Computed values

Mg2Ni9O13 [C2/m] was studied in r²SCAN+U, where its B_0 equals 185 GPa.

Within r2SCAN, Mg17Ga12 [I-43m] is found to have a B_0 of 51 GPa.

Laves phase CsBi2 [Fd-3m] was studied in r²SCAN+rVV10, where its B_0 equals 33 GPa.

Within r2SCAN, Li5AuO4 [C2/m] is found to have a B_0 of 86 GPa.

C10H16Cl2N4O8 [P-1] was studied in r²SCAN+rVV10, where its B_0 equals 18 GPa.

When SiO2 (amorphous) is measured, the bulk modulus is 36 GPa (adiabatic). SiO2 [Cc] was studied in r2SCAN, where its B_0 equals 21 GPa.

Within r2SCAN, BaMgCr2O8 [P-3m1] is found to have a B_0 of 64 GPa.

Y2PtN2 [I4/mmm] was studied in r2SCAN, where its B_0 equals 164 GPa.

ThAsS [P4/nmm] was studied in r2SCAN, where its B_0 equals 103 GPa.

Ca2MnAs2 [Cmc21] was studied in r2SCAN, where its B_0 equals 51 GPa.

cubic antiperovskite Ca3SnO was studied in r2SCAN, where its B_0 equals 60 GPa.

Within r2SCAN, BiCuHfS4 [Imma] is found to have a B_0 of 70 GPa.